Simulation summary

- magnesium indium chloride MgInCl₃ (P6₃/mmc): HSEsol energy of formation -1.53 eV/atom
- K2Se (P42/mnm): r2SCAN+rVV10 density 1.95 g/cm³, energy above competing phases 128 meV/atom, cohesive energy 2.68 eV/atom; vs experiment: K2Se (Fm-3m): cohesive energy 2.7 eV per atom (heats of formation); K2Se (cubic, Fm-3m): density 2.29 g/cm³ (298 K)
- FeCl₂ (iron(II) chloride) (C2/m), element: Fe: r2SCAN+U+V (U and V by linear response) largest moment of an atom by r2SCAN+U+V 3.67 μB
- CaAlF5 (Pnma), compare: mixture: PBEsol against the same mixture energy in PBEsol above the mixture of its competing phases -3 meV per atom
- In₂Te₃ (diindium tritelluride) (Imm2): r2SCAN energy of formation -0.45 eV/atom; vs experiment: In2Te3 (F-43m): formation enthalpy -47.4 kcal/mol (298 K, combustion calorimetry)
- CsAs2F7 (P2/c): PBEsol volume 19.9 Å³/atom
- rubidium thallium selenide RbTlSe (P4̄3m): HSE06 calculated band gap 2.15 eV
- F₂Ni₉O₈ (R3̄m): r2SCAN+U density 6.35 g/cm³, energy above competing phases 19 meV/atom
- Li2Mg(CO3)2 (C2/m): r2SCAN energy of formation -2.08 eV/atom
- Nd-Pd-Bi compound Nd₃Pd₃Bi₄ (R3): r2SCAN (remark: 4f moments left out) net moment 0.00 μB/atom
- FeO₇SbSr₃ (I4mm): r2SCAN linear response, Monte Carlo Néel temperature by linear response 341 K
- SbSeBr (antimony selenobromide) (Pnma): HSEsol volume 28.7 Å³/atom